Computed values

| Compound | Space group | System | Functional | Remark | γ_surf [J/m²] |
|---|---|---|---|---|---|
| Ga2InP2Sb | Imm2, #44 | (010) surface plane, 8.2 Å film | PBEsol | - | 0.64 |
| Ti3MoGa2 | P4/mmm | (110) surface, 6.8 Å film | PBEsol | - | 2.07 |
| ScCoFeGe2 | I-4m2 | (100) surface, 3.9 Å film | HISS | doubtful: it includes the strain energy of another functional's geometry | 0.66 |
| CoFeTaTi | F-43m, #216 | (110) surface plane, 4.2 Å film | MACE-MPA-0 (machine-learned potential) | - | 2.07 |